Calculated properties

compound, case, functional, remark, result
a free-standing (111) film of 6 cation layers cut from polar orthorhombic (Pca21) HfO2, "polar axis c, 1×2 cell, with 2 × (OH⁻ added on the positive face and H⁺ added on the negative face), doped with 2 Y for Hf and 1 O vacancy per 90 Å² cell, dopants in the middle layers", r2SCAN on r2SCAN+rVV10 geometries, not checked against measurements, ΔE_sol (host + bixbyite Y2O3 → doped host + monoclinic HfO2) 0.616 eV per Y
vacuum-separated ZrO2 (001) slab containing 6 cation layers and constructed from the monoclinic structure (space group P21/c), "1 Y_Zr and 1 H_i in a bare 2×1 cell of 54 Å², dopants in the first cation layer", r2SCAN on r2SCAN+rVV10 geometries, not checked against measurements, ΔE_sol for host + bixbyite Y2O3 + H2O → doped host + monoclinic ZrO2 -1.392 eV per Y; change in vacuum-level discontinuity on dopant incorporation (surface near the dopants minus remote surface) -1.22 eV